Simulation summary

BaNpTiO6 (space group P-31c) was studied in r²SCAN+U, where its VBM offset between the two spin channels equals 0.31 eV and its opposite-spin conduction band edge above the CBM equals 0.23 eV.

Within r²SCAN, intermetallic ScNi4Pd (space group F-43m) is found to have a single-crystal elastic constant C11 of 281 GPa, a single-crystal elastic constant C12 of 127 GPa and a single-crystal elastic constant C44 of 89.9 GPa.